First-principles data

| formula | symmetry | system | theory | remark | surface formation energy [J/m2] |
|---|---|---|---|---|---|
| YAu$_3$Ga$_2$(001) surface | C2/m | 12.7 Å film | LDA | doubtful: it includes the strain energy of another functional's geometry | 1.45 |